{"compound": "Tl2RuCl2Br4(110)", "space_group": "C2/m", "system": "thickness t = 17.0 Å", "method": "HSE06 hybrid DFT", "largest spin moment on one atom [μB]": 1.521}
{"compound": "aluminum oxide (Al2O3)", "space_group": "Pbcn", "system": "Te(Al), with 12.5% tellurium", "method": "HSE06 hybrid DFT", "remark": "doubtful", "largest spin moment on one atom [μB]": 0.210}
{"compound": "Rb2VCl3F", "space_group": "Immm", "method": "AM05", "remark": "not the ground state", "largest spin moment on one atom [μB]": 2.745}
{"compound": "KPO2H2", "space_group": "C2/c", "system": "V(H)[0], 24-atom supercell", "method": "r2SCAN meta-GGA", "remark": "doubtful: the result may have an error that comes from the set-up or the analysis", "largest spin moment on one atom [μB]": 0.132}
{"compound": "strontium chromium oxide (Sr3Cr2O8)", "space_group": "R-3m", "system": "N(i)[0], 26-atom supercell", "method": "r2SCAN-L", "remark": "doubtful: differences from other cells or methods may come from unequal k-meshes, smearings or other settings", "largest spin moment on one atom [μB]": 0.746}
{"compound": "rubidium sodium nickel oxide (RbNa2NiO2)", "space_group": "I4/mmm", "system": "(100)-oriented surface, thickness t = 6.9 Å", "method": "r2SCAN meta-GGA", "largest spin moment on one atom [μB]": 0.869}
{"compound": "lithium uranium oxide (Li3UO4)", "space_group": "I4/mmm", "method": "r2SCAN meta-GGA", "largest spin moment on one atom [μB]": 1.088}
{"compound": "francium potassium fluoride (FrK2F3)", "space_group": "P-3m1", "system": "Ba(Fr), sublattice concentration 1/9", "method": "PBEsol0", "largest spin moment on one atom [μB]": 0.015}
{"compound": "intermetallic MnPd9Ni2", "space_group": "P4/mmm", "system": "Mn(Pd)[0] (site 1 of 4), 48-atom supercell", "method": "r2SCAN meta-GGA", "largest spin moment on one atom [μB]": 4.184}
{"compound": "Mn2CoAl", "space_group": "F-43m", "method": "r2SCAN+rVV10", "largest spin moment on one atom [μB]": 3.656}
{"compound": "dysprosium bismuth vanadium oxide (DyBiV2O8)", "space_group": "I-4m2", "method": "r2SCAN+SOC", "largest spin moment on one atom [μB]": 4.807, "largest orbital moment on one atom, in size [μB]": 0.455}
{"compound": "monoclinic ZnMoO4", "system": "Ge(O) (2-fold site), with 12.5% germanium", "method": "HSE06 hybrid DFT", "remark": "doubtful: two programs disagree under PBEsol", "largest spin moment on one atom [μB]": 1.095}